Calculated properties

We ran DFT (PBEsol) on the (110) surface of TiVMnFe [P4mm] (8.1 Å film) (remark: doubtful) and found that its density of states within about 0.2 eV of the Fermi level is 1.035 states/eV per atom. We ran MACE-MPA-0 (machine-learned potential) on a (11-20) slab of NiAs-type nickel bismuthide [P6₃/mmc, hexagonal] (4.1-Å-thick slab) and found that its surface energy is 0.59 J/m2. When a (11-20) slab of AlCu [R-3m, rhombohedral] (4.2-Å-thick slab) is calculated with DFT-LDA, the work function is 4.72 eV. When a (100) slab of zirconium silicon telluride [P4/nmm, tetragonal] (3.7-Å-thick slab) is calculated with DFT (PBEsol), the surface energy is 1.11 J/m2. We ran PBE+D3(BJ) on SbAs₇S₁₂ [Pm, monoclinic] and found that its mean electron effective mass is 0.36 m_e. We ran DFT (PBEsol) on a (100) slab of ordered GaAs₀.₂Sb₀.₈ [I-4, tetragonal] (19.0-Å-thick slab) and found that its surface energy is 0.73 J/m2. When a neutral Se vacancy (site 1 of 3) in Mo2SSe3 [P3m1] (24-atom cell, from the pure elements) is calculated with DFT-LDA (remark: doubtful: it includes the strain energy of another functional's geometry), the formation energy is 3.04 eV. We ran PBE+SOC on ordered Si₀.₅Sn₀.₅ [I-4m2, tetragonal] and found that its density of states within about 0.4 eV of the Fermi level is 0.132 states/eV per atom. We ran r2SCAN meta-GGA on silicon-site antimony (Sb_Si) in ordered Ge₀.₈₇₅Si₀.₁₂₅ [Pmn2₁, orthorhombic] (1 of 4 replaced) and found that its substitution energy is 0.80 eV. We ran DFT (PBEsol) on a neutral vacancy on the titanium sublattice (V_Ti) (site 1 of 2) in BaSr₂Ti₃O₉ [P4/mmm, tetragonal] (30-atom host supercell, chemical potentials taken from the elemental phases) (remark: doubtful: the cell's symmetry or starting geometry may have kept it from a lower structure) and found that its formation energy is 15.20 eV. We ran r2SCAN meta-GGA on a neutral Sn vacancy in La5Sn3 [P63/mcm] (32-atom cell, La-rich) and found that its formation energy is 1.05 eV. We ran PET-MAD-S 1.6 (machine-learned potential) on Co₂NiSi₆ [I4/mmm, tetragonal] and found that its volume is 12.6 Å³/atom. We ran DFT-LDA on a (110) slab of rutile titania (13.0-Å-thick slab) and found that its electron affinity is 5.71 eV. Measurements on TiO2 (rutile, P42/mnm) find an electron affinity of 3.9 eV (approximate). We ran PBE+D3 on P substituting for S in demicheleite-(I) (BiSI) [Pnma] (1 in 8) and found that its net spin moment of the cell is 0.998 μB and its largest spin moment on one atom is 0.254 μB. We ran DFT (PBE) on a neutral As-on-Al antisite in Ga3AlAs4 [Amm2] (32-atom cell, from the pure elements) (remark: doubtful: it includes the strain energy of another functional's geometry) and found that its formation energy is 2.40 eV. We ran SevenNet-l3i5 (machine-learned potential) on Al₅InN₆ [C2/m, monoclinic] and found that its volume is 9.2 Å³/atom. We ran DFT-LDA on the (11-20) surface of Ti2CN [R-3m] (6.0 Å film) and found that its surface energy is 3.71 J/m2. We ran PBE+D3(BJ) on an ultrathin sheet of Sn₃ZnO₄ [Pmm2, orthorhombic] (2-layer) (remark: doubtful) and found that its ionization energy is 3.99 eV. We ran DFT (PBEsol) on a (101) slab of β-BaZn₂P₂ (7.6-Å-thick slab) and found that its surface energy is 0.73 J/m2. When the (100) surface of SiGe [C2/m] (11.9 Å film, hydrogen-capped) is calculated with PBE0@PBE, the theoretical band gap is 2.24 eV. Measurements on Si0.5Ge0.5 (alloy, amorphous) find an optical gap of 1.45 eV (film, hydrogenated a-Si,Ge:H, about 50 at.% Ge, glow discharge, Tauc plot). We ran DFT (PBEsol) on YSc₂InAlN₅ [Imm2, orthorhombic] and found that its volume is 11.6 Å³/atom. When ordered Ge₀.₅Si₂.₅N₄ [Pm, monoclinic] is calculated with HSE03, the theoretical widest gap near the Fermi level is 5.367 eV and the theoretical gap between filled and empty levels is 5.367 eV. When a film, in (110) orientation, of aluminum nitride (ca. 11 Å thick, outermost aluminum exchanged for scandium) is calculated with HSE06 hybrid DFT, the electron affinity is 1.70 eV. We ran DFT (PBEsol) on a (010) slab of Ti₂PtNiSi₂ [P2₁/m, monoclinic] (7.4-Å-thick slab) and found that its density of states within about 0.2 eV of the Fermi level is 0.853 states/eV per atom. When a (010) slab of sodium nitrite [Imm2, orthorhombic] (5.4-Å-thick slab) is calculated with BLYP, the ionization energy is 6.00 eV. We ran PET-OMat-S (machine-learned potential) on Ni3Cu [C2/m] and found that its volume is 11.0 Å³/atom. When an ultrathin sheet of BiSbSe₂Te [R3m, rhombohedral] (1L) is calculated with r²SCAN+D3(BJ), the mean electron effective mass is 0.11 m_e. We ran PBE+D3 on a (110) slab of Na₂LiGaAs₂ [Cmce, orthorhombic] (4.6-Å-thick slab) and found that its theoretical band gap is 0.86 eV. We ran DFT (PBE) on ordered BaSe₀.₅S₁.₅ [P1, triclinic] and found that its bulk modulus is 34 GPa. When a neutral Al vacancy (next to 1 As, 2 P and 1 Sb) in Al5PAs3Sb [P1] (30-atom cell, from the pure elements) is calculated with rev-vdW-DF2 (remark: doubtful: it includes the strain energy of another functional's geometry), the formation energy is 3.46 eV. We ran DFT (PBE) on the (001) surface of CaAg [Cmcm] (7.0 Å film) and found that its density of states within about 0.2 eV of the Fermi level is 0.555 states/eV per atom. When GeSiO4 [P-421m] is calculated with DFT (PBEsol), the theoretical band gap is 2.96 eV.